Within rev-vdW-DF2, PtPdAu2 [P2/m] is found to have a density of electronic states g(E) within roughly 0.2 eV on either side of the Fermi level of 0.640 states/eV per atom and an avg. Fermi velocity vF of 4.954 10⁵ m/s. BiRuO3 [R3c, #161] was studied in PBEsol, where its mean atomic volume equals 12 Å³/atom.